DFT results

BaSr<sub>2</sub>In<sub>6</sub>O<sub>12</sub> [P-6, No. 174] was studied in r²SCAN shifted to the HSE06 gap, where its n(0) equals 1.99, its optical permittivity ε<sub>opt</sub> equals 3.97, its refractive index n (λ = 589 nm) equals 2.04, its long-wavelength birefringence equals 0.027, its refractive-index anisotropy at 589 nm equals 0.026 and its V<sub>d</sub> equals 28.

Pb<sub>2</sub>Cu<sub>3</sub>B<sub>4</sub>O<sub>11</sub> [P2/c, No. 13] was studied in r²SCAN shifted to the HSE06 gap, where its n(0) equals 1.89, its optical permittivity ε<sub>opt</sub> equals 3.59, its refractive index n (λ = 589 nm) equals 1.93, its long-wavelength birefringence equals 0.096, its refractive-index anisotropy at 589 nm equals 0.106 and its V<sub>d</sub> equals 31.

SnF<sub>4</sub> [P2<sub>1</sub>/c, No. 14] was studied in r²SCAN+rVV10 shifted to the HSE06 gap, where its n(0) equals 1.50, its optical permittivity ε<sub>opt</sub> equals 2.25, its refractive index n (λ = 589 nm) equals 1.51, its long-wavelength birefringence equals 0.046, its refractive-index anisotropy at 589 nm equals 0.049 and its V<sub>d</sub> equals 68.

HfZr<sub>3</sub>S<sub>8</sub> [R-3m, No. 166] was studied in r²SCAN+rVV10 shifted to the HSE06 gap, where its n(0) equals 2.80, its optical permittivity ε<sub>opt</sub> equals 7.83, its refractive index n (λ = 589 nm) equals 3.24, its long-wavelength birefringence equals 0.422, its refractive-index anisotropy at 589 nm equals 0.644 and its direct absorption onset at α = 1 μm⁻¹ equals 2.52 eV.

When Bi2Se3 (R-3m) is measured, the electronic permittivity is 29 (in the basal plane, 298 K, from oscillator fit, free-carrier term separated, infrared reflectance). orthorhombic Bi<sub>2</sub>Se<sub>3</sub> [Pnma, No. 62] was studied in r²SCAN+rVV10 shifted to the HSE06 gap, where its n(0) equals 3.88, its optical permittivity ε<sub>opt</sub> equals 15.1, its refractive index n (λ = 589 nm) equals 5.20, its long-wavelength birefringence equals 0.466, its refractive-index anisotropy at 589 nm equals 1.065 and its direct absorption onset at α = 1 μm⁻¹ equals 1.63 eV.

Within r²SCAN shifted to the HSE06 gap with spin–orbit coupling, Mg<sub>3</sub>Sb<sub>2</sub> [R-3c, No. 167] is found to have a n(0) of 3.24, an optical permittivity ε<sub>opt</sub> of 10.5, a refractive index n (λ = 589 nm) of 4.09, a long-wavelength birefringence of 0.010, a refractive-index anisotropy at 589 nm of 0.095 and a direct absorption onset at α = 1 μm⁻¹ of 1.92 eV.

Within r²SCAN shifted to the HSE06 gap, BaB<sub>4</sub>O<sub>6</sub>F<sub>2</sub> [Cc, No. 9] is found to have a n(0) of 1.46, an optical permittivity ε<sub>opt</sub> of 2.12, a refractive index n (λ = 589 nm) of 1.46, a long-wavelength birefringence of 0.069, a refractive-index anisotropy at 589 nm of 0.072 and a V<sub>d</sub> of 85.

KLi<sub>2</sub>Bi [Pmmn, No. 59] was studied in r²SCAN shifted to the HSE06 gap with spin–orbit coupling, where its n(0) equals 2.81, its optical permittivity ε<sub>opt</sub> equals 7.89, its refractive index n (λ = 589 nm) equals 3.42, its long-wavelength birefringence equals 0.058, its refractive-index anisotropy at 589 nm equals 0.330 and its direct absorption onset at α = 1 μm⁻¹ equals 0.74 eV.

Ni<sub>4</sub>AmO<sub>8</sub> [C2/m, No. 12] was studied in r²SCAN+U shifted to the HSE06 gap, where its n(0) equals 2.72, its optical permittivity ε<sub>opt</sub> equals 7.42, its refractive index n (λ = 589 nm) equals 3.08, its long-wavelength birefringence equals 0.251, its refractive-index anisotropy at 589 nm equals 0.654 and its direct absorption onset at α = 1 μm⁻¹ equals 1.70 eV.

NaAtO<sub>3</sub> [Pnma, No. 62] was studied in r²SCAN shifted to the HSE06 gap with spin–orbit coupling, where its n(0) equals 2.10, its optical permittivity ε<sub>opt</sub> equals 4.42, its refractive index n (λ = 589 nm) equals 2.18, its long-wavelength birefringence equals 0.227, its refractive-index anisotropy at 589 nm equals 0.262 and its V<sub>d</sub> equals 20.

Within r²SCAN+rVV10 shifted to the HSE06 gap, C<sub>17</sub>H<sub>17</sub>NO [P2<sub>1</sub>, No. 4] is found to have a n(0) of 1.86, an optical permittivity ε<sub>opt</sub> of 3.46, a refractive index n (λ = 589 nm) of 1.95, a long-wavelength birefringence of 0.236, a refractive-index anisotropy at 589 nm of 0.319 and a V<sub>d</sub> of 12.

Within r²SCAN+rVV10 shifted to the HSE06 gap, C<sub>26</sub>H<sub>16</sub>CuN<sub>4</sub>O<sub>4</sub> [P-1, No. 2] is found to have a n(0) of 1.79, an optical permittivity ε<sub>opt</sub> of 3.19, a refractive index n (λ = 589 nm) of 1.83, a long-wavelength birefringence of 0.325, a refractive-index anisotropy at 589 nm of 0.359 and a V<sub>d</sub> of 23.